Computed values

| compound | symmetry | case | functional | remark | result |
|---|---|---|---|---|---|
| In4ScY3B4N12 | P3m1 | - | PET-MAD-S 1.6 (machine-learned potential) | - | elastic constant C44 45.57 GPa; Poisson's ratio (Hill average) 0.260; longitudinal speed of sound in a polycrystal 5.336 km/s; transverse speed of sound in a polycrystal 3.039 km/s; elastic Debye temperature 433.6 K |
| AuCu3-type In3Sc | Pm-3m | - | vdW-DF-cx | - | elastic constant C44 26.12 GPa; Poisson's ratio (Hill average) 0.317; longitudinal speed of sound in a polycrystal 3.676 km/s; transverse speed of sound in a polycrystal 1.905 km/s; elastic Debye temperature 224.9 K |
| ordered InP0.5Sb0.5 | P-4m2 | - | r²SCAN | - | elastic constant C44 34.24 GPa; Poisson's ratio (Hill average) 0.284; Vickers hardness (empirical estimate) 4.069 GPa; longitudinal speed of sound in a polycrystal 4.127 km/s; transverse speed of sound in a polycrystal 2.265 km/s; elastic Debye temperature 241.3 K |
| Hg2Cd4SSe5 | P3m1 | - | Stillinger-Weber (force field) | - | elastic constant C44 24.93 GPa; Poisson's ratio (Hill average) 0.282; longitudinal speed of sound in a polycrystal 3.760 km/s; transverse speed of sound in a polycrystal 2.071 km/s; elastic Debye temperature 228.1 K |
| ordered Zn3P1.5As0.5 | R-3m | - | PET-OMat-S (machine-learned potential) | - | elastic constant C44 22.34 GPa |
| VTa2C3 | P-3m1 | - | PET-OMat-S (machine-learned potential) | - | elastic constant C44 216.3 GPa; Poisson's ratio (Hill average) 0.239; longitudinal speed of sound in a polycrystal 6.819 km/s; transverse speed of sound in a polycrystal 3.994 km/s; elastic Debye temperature 601.5 K |
| GeSnSSe | P4/mmm | - | PBE | - | elastic constant C44 21.30 GPa; Poisson's ratio (Hill average) 0.253; longitudinal speed of sound in a polycrystal 4.345 km/s; transverse speed of sound in a polycrystal 2.498 km/s; elastic Debye temperature 285.8 K |
| Fe2NF | R-3m | - | MACE-MPA-0 (machine-learned potential) | - | elastic constant C44 12.53 GPa; Poisson's ratio (Hill average) 0.381 |
| ordered InP0.5As0.5 | P3m1 | - | PBEsol | - | elastic constant C44 23.54 GPa; Poisson's ratio (Hill average) 0.296; Vickers hardness (empirical estimate) 4.290 GPa; longitudinal speed of sound in a polycrystal 4.342 km/s; transverse speed of sound in a polycrystal 2.335 km/s; elastic Debye temperature 259.6 K |
| ordered Ta0.5Nb0.5Te4 | P422 | - | PET-MAD-S 1.6 (machine-learned potential) | - | elastic constant C44 11.28 GPa |
| HgCd5Se2Te4 | P3m1 | - | PBE | doubtful | elastic constant C44 10.91 GPa; Poisson's ratio (Hill average) 0.364; longitudinal speed of sound in a polycrystal 3.005 km/s; transverse speed of sound in a polycrystal 1.389 km/s; elastic Debye temperature 143.6 K |
| Mg2PBr | R3m | constrained to the Mg2PI lattice | PET-OMat-S+D3(BJ) (machine-learned potential) | - | elastic constant C44 4.27 GPa; Poisson's ratio (Hill average) 0.254; longitudinal speed of sound in a polycrystal 3.107 km/s; transverse speed of sound in a polycrystal 1.785 km/s; elastic Debye temperature 192.3 K |